DFT results

[r²SCAN+D3(BJ)] C7H5P (Pc), +1% uniaxial strain along [010] (remark: doubtful): directional harmonic mean hole mass ⟨1/mh*⟩⁻¹ = 2.478 m_0
[vdW-DF] C11H20N2Se3 (P1) (remark: doubtful): directional harmonic mean hole mass ⟨1/mh*⟩⁻¹ = 5.385 m_0
[r²SCAN] hexagonal zinc sulfide (No. 186), +2.25% uniaxial strain along [1-100], other dimensions held: directional harmonic mean hole mass ⟨1/mh*⟩⁻¹ = 0.576 m_0, energy relative to the unstrained structure = 3.975 meV atom⁻¹, tension-positive uniaxial stress = 2.978 GPa [lab value: unstrained ZnS (phase not stated): hole mass 0.58 m_e]
[SCAN+rVV10] monoclinic Ag4ScGaB2S8 (No. 5): directional harmonic mean hole mass ⟨1/mh*⟩⁻¹ = 1.328 m_0
[MS-PBEl] chalcopyrite CuBSe2 (I-42d), at 6 GPa: directional harmonic mean hole mass ⟨1/mh*⟩⁻¹ = 0.420 m_0
[LDA] rhombohedral ordered In0.5Al0.5Sb (No. 160), -1% biaxial strain in the (0001) plane (remark: doubtful: the gap is so narrow that the bands may be inverted): directional harmonic mean hole mass ⟨1/mh*⟩⁻¹ = 0.048 m_0
[mTASK] tetragonal ordered PbS0.2Se0.8 (No. 87): directional harmonic mean hole mass ⟨1/mh*⟩⁻¹ = 0.143 m_0
[r²SCAN] Ga3Al5PAs7 (Pm), on the lattice of In3Al5PAs7: directional harmonic mean hole mass ⟨1/mh*⟩⁻¹ = 0.186 m_0, median optical transition energy = 4.369 eV
[GLLB-SC] monoclinic CsAlS2 (No. 15), -2.25% uniaxial strain along [010], other dimensions held: directional harmonic mean hole mass ⟨1/mh*⟩⁻¹ = 2.406 m_0
[vdW-DF] tetragonal silicon carbide (No. 82): directional harmonic mean hole mass ⟨1/mh*⟩⁻¹ = 0.509 m_0 [lab value: SiC (4H, P63mc): hole mass 1 m_e (density-of-states)]
[r²SCAN+D3(BJ)] triclinic C26H8Br2F14N2O4 (No. 2) (remark: doubtful): directional harmonic mean hole mass ⟨1/mh*⟩⁻¹ = 4.446 m_0
[HSE06] monoclinic CuBS2 (No. 4), +0.75% uniaxial strain along [001] (remark: doubtful: two programs disagree under PBEsol): directional harmonic mean hole mass ⟨1/mh*⟩⁻¹ = 1.394 m_0
[HLE16] zircon-type lutetium orthovanadate (No. 141), +0.5% uniaxial strain along [110] (remark: doubtful): directional harmonic mean hole mass ⟨1/mh*⟩⁻¹ = 5.351 m_0
[optPBE-vdW] rhombohedral NaBiSTe (No. 160) (remark: doubtful): directional harmonic mean hole mass ⟨1/mh*⟩⁻¹ = 0.709 m_0
[PBEsol] orthorhombic LaSO (No. 64), -1.2% biaxial strain in the (010) plane (remark: doubtful): directional harmonic mean hole mass ⟨1/mh*⟩⁻¹ = 0.948 m_0
[optB88-vdW] M'-type yttrium tantalate, +1.2% shear strain between [010] and [001]: directional harmonic mean hole mass ⟨1/mh*⟩⁻¹ = 1.984 m_0